Task: estimate the HSE06 result for Nb substituting for Ta in BaTa2O6 (C2/m) (1 in 12).
Answer: calculated widest gap near the Fermi level 5.495 eV and calculated gap between filled and empty levels 5.495 eV
Experiment gives undoped BaTa2O6 (orthorhombic) a band gap of 4.1 eV.

Task: estimate the HSE06 result for a Re_Li center in lithium oxide (Li2O) (Fm-3m, No. 225) (Re doping level: 3.85%).
Answer: calculated widest gap near the Fermi level 2.570 eV and calculated gap between filled and empty levels 2.525 eV
In experiments on undoped Li2O (Fm-3m), the band gap is 8.0 eV (single crystal).

Q: What does PBEsol+DMFT give for an Al_Sn center in intermetallic NiCuSn4 (P4/mmm, No. 123) (1 out of 16)?
A: The largest lasting moment of a d shell in the paramagnet is 0.050 μB and the largest instantaneous moment of a d shell is 0.961 μB.

Q: What does LDA give for intermetallic TaPd2Au (Fmmm, No. 69)?
A: The density of states within about 0.4 eV of the Fermi level is 0.581 states/eV per atom.

Q: What does PBEsol give for a v_Mg^{×} center (site 2 of 4) in intermetallic Mg8YZn4 (C2/m, No. 12) (52-atom simulation cell)?
A: The density of states within about 0.4 eV of the Fermi level is 0.368 states/eV per atom.

Q: What does HISS give for a SrTeO4(0 1 0) slab (P2/c, No. 13) (t_film = 6.0 Å)?
A: The calculated smallest direct gap is 4.860 eV.

Q: What does r²SCAN give for a Pd_Y^{×} center (site 1 of 2) in intermetallic Y3Pd12In (P4/mmm, No. 123) (32-atom simulation cell)?
A: The density of states within about 0.4 eV of the Fermi level is 0.649 states/eV per atom.

Q: What does r2SCAN+SOC give for an In_Al center in titanium aluminum carbide (Ti3AlC) (R-3m, No. 166) (1 out of 7) (remark: doubtful: it includes the strain energy of another functional's geometry)?
A: The substitution energy is 0.05 eV.